First-principles data

Within r²SCAN, an O atom (bonded to 1 In, 1 Ga and 2 Zn; to 1 In, 1 Ga and 1 Zn without the defect; 2.59 Å from the defect) at an O vacancy with one H 4.0 Å away (charge -1; as H on metal; the missing O was bonded to 2 Ga and 2 Zn; the metals nearest to the vacant site are Ga at 1.3 Å, Zn at 1.8 Å, Zn at 2.0 Å, Zn at 3.1 Å and Ga at 3.6 Å) in amorphous In-Ga-Zn oxide (In:Ga:Zn = 1:3:6) (remark: such values missed their lab check; a learned potential made the glass; metals trap two of the electrons, and in HSE06 such forms are almost never as stable as charge +1; includes a lasting rearrangement of the glass) is found to have a quadrupole coupling C_Q of ¹⁷O of -2.62 MHz and a field-gradient asymmetry η of 0.63. An O atom (bonded to 2 In and 1 Ga at 1.90 to 2.18 Å) (the lower in coupling of 2 such) in amorphous oxide of In and Ga in the atomic ratio 3:1 (undefected host, quenched structure no. 8) was studied in r2SCAN with semicore states (remark: such values missed their lab check; a learned potential made the glass; the sign means little, as η is near 1), where its quadrupole coupling C_Q of ¹⁷O equals -3.09 MHz. An O atom (bonded to 3 In and 1 Ga; 3.22 Å from the defect) at an O vacancy (charge 0; the missing O was bonded to 1 In, 2 Ga and 1 Zn; nearest metals Ga at 1.8 Å, In at 1.8 Å, Zn at 2.5 Å, Ga at 2.5 Å and Ga at 3.5 Å) in amorphous oxide with a metal composition of In:Ga:Zn = 3:2:1 was studied in LAK on r2SCAN geometries (remark: such values missed their lab check; a learned potential made the glass), where its quadrupole coupling C_Q of ¹⁷O equals 2.19 MHz. Within HSE06 on r2SCAN geometries, an O atom (bonded to 3 In and 1 Zn; to 2 In and 1 Zn without the defect; 3.94 Å from the defect) at interstitial H (charge -1; as H on metal; nearest metals In at 1.9 Å, In at 2.0 Å, In at 2.9 Å, Zn at 3.1 Å and Zn at 3.4 Å) in amorphous oxide of In and Zn in the atomic ratio 5:1 (remark: such values missed their lab check; a learned potential made the glass; usually not the lowest form at this charge) is found to have a quadrupole coupling C_Q of ¹⁷O of 0.95 MHz. Within HSE06 on r2SCAN geometries, an O atom (bonded to 3 Ga; 2.73 Å from the defect) at an O vacancy with one H 2.0 Å away (charge -1; as H on metal; the missing O was bonded to 3 Ga; the metals nearest to the vacant site are Ga at 1.2 Å, Ga at 1.5 Å, Ga at 2.9 Å, Ga at 3.3 Å and Ga at 3.5 Å) in amorphous oxide of Ga and Zn in the atomic ratio 5:1 (remark: such values missed their lab check; a learned potential made the glass; metals trap two of the electrons; includes a lasting rearrangement of the glass) is found to have a quadrupole coupling C_Q of ¹⁷O of 6.14 MHz. An O atom (bonded to 1 In and 2 Ga at 1.81 to 2.07 Å) in amorphous oxide with a metal composition of In:Ga:Zn = 1:4:1 (undefected host, quenched structure no. 5) was studied in r2SCAN with semicore states (remark: such values missed their lab check; a learned potential made the glass), where its quadrupole coupling C_Q of ¹⁷O equals 4.76 MHz. An O atom (bonded to 1 Ga and 2 Zn; 2.84 Å from the defect) at an O vacancy holding one H (charge +1; as H on metal; the missing O was bonded to 2 Ga and 1 Zn; nearest metals Ga at 1.9 Å, Zn at 2.0 Å, Ga at 2.5 Å, Ga at 2.5 Å and Zn at 3.5 Å) in amorphous oxide of Ga and Zn in the atomic ratio 2:1 was studied in LAK on r2SCAN geometries (remark: such values missed their lab check; a learned potential made the glass; includes a lasting rearrangement of the glass), where its quadrupole coupling C_Q of ¹⁷O equals -3.66 MHz. Within r²SCAN, an O atom (bonded to 2 Ga and 1 Zn; 2.63 Å from the defect) at interstitial H (charge -1; as H on metal; nearest metals Ga at 1.6 Å, Ga at 2.7 Å, Zn at 2.7 Å, Zn at 3.0 Å and Zn at 3.3 Å) in amorphous In-Ga-Zn oxide (In:Ga:Zn = 1:2:1) (remark: such values missed their lab check; a learned potential made the glass; usually not the lowest form at this charge) is found to have a quadrupole coupling C_Q of ¹⁷O of 5.59 MHz and a field-gradient asymmetry η of 0.65. An O atom (bonded to 3 Ga at 1.87 Å) in amorphous In-Ga oxide (In:Ga = 1:2) (defect-free, quenched sample 7) was studied in LAK on r2SCAN geometries (remark: such values missed their lab check; a learned potential made the glass), where its quadrupole coupling C_Q of ¹⁷O equals 5.96 MHz. Within LAK on r2SCAN geometries, an O atom (bonded to 1 In and 2 Zn; to 2 In and 2 Zn without the defect; 2.84 Å from the defect) at an O vacancy with one H 3.4 Å away (charge -1; as H on metal; the missing O was bonded to 3 In and 1 Zn; the metals nearest to the vacant site are Zn at 1.6 Å, In at 1.9 Å, In at 1.9 Å, In at 2.8 Å and In at 3.4 Å) in amorphous oxide of In and Zn in the atomic ratio 1:1 (remark: such values missed their lab check; a learned potential made the glass; it may ionize in a larger cell; metals trap two of the electrons, and in HSE06 such forms are almost never as stable as charge +1) is found to have a quadrupole coupling C_Q of ¹⁷O of 5.05 MHz. An O atom (bonded to 3 In and 1 Ga; to 2 In and 1 Ga without the defect; 3.22 Å from the defect) at an O vacancy (charge +2; the missing O was bonded to 1 In and 2 Ga; nearest metals In at 2.3 Å, Ga at 2.5 Å, Ga at 2.9 Å, Ga at 3.1 Å and Ga at 3.3 Å) in amorphous oxide of In and Ga in the atomic ratio 1:5 was studied in LAK on r2SCAN geometries (remark: such values missed their lab check; a learned potential made the glass; includes a lasting rearrangement of the glass), where its quadrupole coupling C_Q of ¹⁷O equals -3.04 MHz. An O atom (bonded to 3 In and 1 Ga; to 3 In without the defect; 2.63 Å from the defect) at interstitial H (charge -1; as H on metal; nearest metals In at 1.8 Å, In at 2.0 Å, Ga at 2.7 Å, In at 3.5 Å and In at 3.6 Å) in amorphous oxide of In and Ga in the atomic ratio 2:1 was studied in HSE06 on r2SCAN geometries (remark: such values missed their lab check; a learned potential made the glass; usually not the lowest form at this charge; includes a lasting rearrangement of the glass), where its quadrupole coupling C_Q of ¹⁷O equals 2.67 MHz.